Formula  Space group  Case  Functional  Remark  Result
CsRhSe2  P-3m1  -  r2SCAN+D3(BJ)-ATM  doubtful  electron band mass 0.41 m0
Ni2MoGe3  #26  -  r2SCAN  -  formation energy per atom -0.22 eV atom⁻¹
ordered Mn2Ga0.5Al2.5  #12  (100)-oriented surface, t_film = 11.8 Å  r2SCAN  -  magnetic moment per atom 1.29 μB per atom
AgGaO2  I-42d  -  revTPSS  doubtful: it includes the strain energy of another functional's geometry  formation energy per atom -1.10 eV atom⁻¹